Calculations on C11b Cr2Al (I4/mmm) (+2% uniaxial strain along [110], other dimensions held) with PBEsol yield a density of states within about 0.2 eV of the Fermi energy of 0.852 states/eV per atom, a mean carrier speed at the Fermi energy of 2.700 10⁵ m/s, a total energy per atom referenced to zero strain of 5.654 meV/atom and an applied uniaxial stress (σ > 0 for tension) of 7.267 GPa.

With LDA+SOC, we obtain for Pt2Si (P6_3/mmc) (under 10 GPa pressure) a density of states within about 0.2 eV of the Fermi energy of 0.424 states/eV per atom.

With PBEsol, we obtain for Be2SbTaAs4 (Pmm2) a density of states within about 0.2 eV of the Fermi energy of 0.422 states/eV per atom.

With PBE, we obtain for Pd2Co5Ni (P3m1) ((0001) in-plane biaxial strain of -3%) a density of states within about 0.2 eV of the Fermi energy of 0.890 states/eV per atom, a spin polarisation in the vicinity of the Fermi level of -58.84 % and a maximum local spin moment of 1.716 μB.

With PBE, we obtain for NiCo2Ag (Pmm2) (keeping the RhCo2Ni lattice) a density of states within about 0.2 eV of the Fermi energy of 1.118 states/eV per atom, a mean carrier speed at the Fermi energy of 2.442 10⁵ m/s, a spin polarisation in the vicinity of the Fermi level of -69.79 % and a maximum local spin moment of 1.742 μB.

With PBEsol, we obtain for NbZrO4 (P4/mmm) (+3.6% uniaxial strain along [110], other dimensions held) a density of states within about 0.2 eV of the Fermi energy of 0.722 states/eV per atom, a total energy per atom referenced to zero strain of 20.01 meV/atom and an applied uniaxial stress (σ > 0 for tension) of 16.94 GPa.

With r2SCAN+rVV10, we obtain for NbTa2CN2 (Amm2) a density of states within about 0.2 eV of the Fermi energy of 0.211 states/eV per atom.

Calculations on RuSi2 (Fm-3m) (on the lattice of CoSi2) with LDA yield a density of states within about 0.2 eV of the Fermi energy of 0.592 states/eV per atom and a mean carrier speed at the Fermi energy of 6.446 10⁵ m/s.

With r²SCAN, we obtain for VTiSi2 (Pmmm) a density of states within about 0.2 eV of the Fermi energy of 0.646 states/eV per atom and a mean carrier speed at the Fermi energy of 4.134 10⁵ m/s.

With RPBE+SOC, we obtain for niccolite (NiAs) ((0001) in-plane biaxial strain of -2.4%) a density of states within about 0.2 eV of the Fermi energy of 0.529 states/eV per atom.

With LDA, we obtain for NbFeBa2O6 (P4/mmm) (remark: not the ground state) a density of states within about 0.2 eV of the Fermi energy of 0.259 states/eV per atom, a spin polarisation in the vicinity of the Fermi level of -42.44 % and a maximum local spin moment of 3.070 μB.

Calculations on RbC8 (P6/mmm) (+1.5% biaxial strain in the (0001) plane) with PBE+D3(BJ) yield a density of states within about 0.2 eV of the Fermi energy of 0.240 states/eV per atom.

Calculations on C15 Ni2Hf with vdW-DF-cx yield a density of states within about 0.2 eV of the Fermi energy of 0.649 states/eV per atom.

Calculations on AlVN2H (P-6m2) with PBEsol yield a density of states within about 0.2 eV of the Fermi energy of 0.252 states/eV per atom, a spin polarisation in the vicinity of the Fermi level of -38.57 % and a maximum local spin moment of 0.664 μB.

Calculations on TiHfN (Cmmm) ((001) in-plane biaxial strain of +3%) with rVV10 yield a density of states within about 0.2 eV of the Fermi energy of 0.467 states/eV per atom.

With optB88-vdW, we obtain for MoWTaN3 (R3) ((0001) in-plane biaxial strain of -0.75%) a density of states within about 0.2 eV of the Fermi energy of 0.504 states/eV per atom, a total energy per atom referenced to zero strain of 2.535 meV/atom and an average of the two in-plane principal stresses (tension taken as positive) of -5.127 GPa.